Simulation summary

Calculations on F diffusion along the coincidence interface of Ir(111) with O-terminated α-quartz SiO2(0001) (matched at 13:4 surface cells, rotated by 13.9°, SiO2 strained by -0.4% and -0.4%) with RPBE (remark: the same calculation in r2SCAN missed its lab check; an idealized interface; metastable, as the host can rebuild around the defect; some host atoms leave their sites in the lowest form; the defect probably lies lower away from the interface) yield an Em(F_i) along [1̄01] of 1.28 eV and an Em(F_i) along [12̄1] of 1.28 eV.